Computed values

2H polytype of WSe2 (P63/mmc) with titanium replacing 12.5% of the tungsten (2.0×10²¹ dopant atoms per cm³), bulk layered material, ordered neutral dopants, lattice constants fixed at pristine r2SCAN+rVV10 values, SOC neglected | TASK on r²SCAN+rVV10 geometries (remark: not checked against measurements; its carriers are neither clearly free nor bound; the valence band edge is ill-defined) | average energy of the resonant Ti d level in the conduction band (VBM = 0): 2.93 eV | E_bottom(Ti d level in CB) − EV: 2.52 eV | upper edge of the titanium d resonance in the conduction band with respect to the valence-band maximum: 3.22 eV | occupancy of the Ti d level in the conduction band: 0.0 % | proportion of the titanium d level in the conduction band residing on titanium: 41 %